Within PBEsol on rescaled r²SCAN geometries, brittle cleavage along a (0001) sheet of Ta solutes occupying Ru lattice sites in ruthenium (Ru) [No. 194] (1 Ta per 3 primitive in-plane unit cells (planar density 5.26 × 10¹⁴ cm⁻²), electrically neutral cell, fracture plane between layers initially 2.13 Å apart) (remark: not checked against measurements) is found to have a change in rigid work of separation per Ta atom relative to the pure crystal of -0.27 eV, an ideal cleavage strength (rigid separation, estimated at the opening where the r2SCAN stress peaks) of 40.2 GPa and a relative change in cohesive strength vs. the pure crystal (estimated at the r2SCAN peak-stress separation) of -4.4 %.
The etch step (*CH2)SiF(CH3)2 + HF(g) → *CH3 + SiF2(CH3)2(g) (HF breaking the last Si-C back bond) on α-cristobalite SiO2(101) surface with 4.9 single silanols/nm² (cell area 1.63 nm²) was studied in transition-state theory on HSE06-D3(BJ)//r²SCAN+rVV10 with a CCSD(T) cluster correction (remark: r2SCAN+rVV10 missed its lab check on barriers), where its log10 of the rate of passage through the TS in s⁻¹ per free site from the gas-phase reactant at 1 Torr and 25 °C equals -21.8, its log10 of the rate of passage through the TS in s⁻¹ per free site from the gas-phase reactant at 1 Torr and 250 °C equals -11.2, its log10 of the rate of passage through the TS in s⁻¹ per free site from the gas-phase reactant at 1 Torr and 600 °C equals -5.5, its log10 of the forward rate constant (s⁻¹) at 25 °C, starting from the adsorbed reactant equals -16.0 and its log10 of the forward rate constant (s⁻¹) at 250 °C, starting from the adsorbed reactant equals -3.8.
Re_6 on 2D hexagonal BN (monolayer) (prior to any reaction with the substrate) was studied in r²SCAN+rVV10 (remark: this method missed its lab check; the flat form isn't level), where its total energy difference, heaped or upright configuration minus flat-lying configuration equals -4.13 eV.
An ordered monolayer of the alcohol C10H5F17O (R-OH → RO* + H*, R = 1H,1H,2H,2H-perfluorodecyl, H* on a surface anion) on bare monoclinic ZrO2(001) substrate was studied in rev-vdW-DF2 (remark: this kind of calculation missed its lab check; at one density or more, the reference surface relaxed to a lower form), where its molecular areal density of lowest energy per molecule (candidates 1.86, 2.48 and 3.73) equals 1.86 molecules/nm².
Within binary-encounter-Bethe (BEB) theory on G0W0 levels//ωB97X-D3(BJ), gaseous MgCpBr (name: bromo(cyclopentadienyl)magnesium) (remark: not checked against measurements) is found to have an electron-impact ionisation rate coefficient for Maxwellian electrons at kT = 2 eV of 7.5e-16 m³/s, an electron-impact ionisation rate coefficient for Maxwellian electrons at kT = 3 eV of 5.4e-15 m³/s, an electron-impact ionisation rate coefficient for Maxwellian electrons at kT = 5 eV of 3.2e-14 m³/s and an electron-impact ionisation rate coefficient for Maxwellian electrons at kT = 10 eV of 1.5e-13 m³/s.
Within DFT-r2SCAN, K substituting for Cu (K_Cu) in copper dialuminide (CuAl2) [No. 140] (remark: not checked against measurements) is found to have a solution energy of K relative to bulk K and bulk Cu of 5.65 eV.
Within BEEF-vdW on rescaled rev-vdW-DF2 geometries, Sc in place of one Ru atom 2.2 Å below the Ru/Si-terminated CsCl-type RuSi(110) surface (remark: the same calculation in rev-vdW-DF2 missed its lab check on pure metals) is found to have a reaction energy ΔE for host + Sc(s) → Sc-substituted host + Ru(s) of 0.74 eV and a segregation energy ΔE_seg referenced to a like site 4.2 Å beneath the surface (negative values favour this site) of -0.61 eV.
Within rev-vdW-DF2, CH3CHOH* on Ir(111) at an EtCp precoverage of 1.9 nm⁻² (supercell area of 1.61 nm²) (remark: this method missed its lab check on clean surfaces; the clean surface's cell may differ in width) is found to have an E_ads − E_ads(clean surface), positive if weaker of 0.18 eV.